Calculated properties

HSE gives the Si_B–Mg_B complex in h-boron nitride (at the measured lattice, charge +1, spin 1/2, about C1 symmetry, nucleus: N with 3 B at 1.44 to 1.45 Å, 2.39 Å from the atom with the most spin) a ¹⁴N HFC principal value Aii (lowest in magnitude) of 6.10 MHz, a principal component of A(¹⁴N) with the second-largest magnitude of 6.29 MHz, a principal ¹⁴N hyperfine coupling constant of largest magnitude of 14.0 MHz and a core-polarization contribution to the ¹⁴N isotropic hyperfine coupling constant of -2.33 MHz. HSE gives Ca on Al's site next to a vacancy of N in wurtzite AlN (P63mc) (charge -1, spin 1/2, about C1 symmetry, nucleus: N with 4 Al at 1.88 Å, 1.88 Å from the atom with the most spin) a ¹⁴N HFC principal value Aii (lowest in magnitude) of 14.4 MHz, a principal component of A(¹⁴N) with the second-largest magnitude of 14.7 MHz, a principal ¹⁴N hyperfine coupling constant of largest magnitude of 19.6 MHz and a core-polarization contribution to the ¹⁴N isotropic hyperfine coupling constant of -1.29 MHz.